Simulation summary

Calculations on radium molybdenum oxide (Ra$_{3}$Mo$_{2}$O$_{9}$) (space group No. 166) with r²SCAN+U yield a compression modulus of 94 GPa.
Calculations on manganese titanium oxide (MnTiO$_{4}$) (space group No. 83) with r²SCAN+U yield a compression modulus of 131 GPa.
Calculations on zirconium copper silicide (ZrCu$_{2}$Si$_{2}$) (space group No. 139) with r2SCAN yield a compression modulus of 155 GPa.
With r²SCAN+rVV10, we obtain for SiB$_{6}$CP$_{6}$ (space group No. 160) a compression modulus of 178 GPa.
Calculations on vanadium sulfide (V$_{13}$S$_{27}$) (space group No. 2) with r2SCAN yield a compression modulus of 32 GPa.
Calculations on titanium germanide (Ti$_{5}$Ge$_{4}$) (space group No. 92) with r2SCAN yield a compression modulus of 140 GPa.
With r2SCAN, we obtain for CsCuZrSe$_{2}$S (space group No. 63) a compression modulus of 39 GPa.
Calculations on KBa$_{2}$Mg$_{2}$Mn$_{3}$As$_{5}$ (space group No. 129) with r²SCAN+rVV10 yield a compression modulus of 44 GPa.
Calculations on CsTi$_{4}$Ru$_{10}$Al$_{4}$Sb$_{2}$ (space group No. 139) with r2SCAN yield a compression modulus of 88 GPa.
With r2SCAN, we obtain for KSc9Zr4O2 (space group P-6m2) a compression modulus of 69 GPa.
Calculations on hafnium niobium carbide (HfNbC$_{2}$) (space group No. 129) with PBEsol yield a compression modulus of 283 GPa.
With PBEsol, we obtain for lithium hafnium nitride (LiHf$_{2}$N$_{3}$) (space group No. 164) a compression modulus of 147 GPa.
Calculations on bismuth gallium oxide (BiGaO$_{3}$) (space group No. 206) with r2SCAN yield a compression modulus of 122 GPa.
With r²SCAN+rVV10, we obtain for ordered Mg$_{0.25}$Zn$_{2.75}$Ni$_{2}$Ge (space group No. 1) a compression modulus of 138 GPa.
Calculations on BaGa2Se4 (space group Cccm) with r2SCAN yield a compression modulus of 30 GPa.
Calculations on tungsten rhenium silicide (W$_{5}$ReSi) (space group No. 129) with r2SCAN yield a compression modulus of 312 GPa.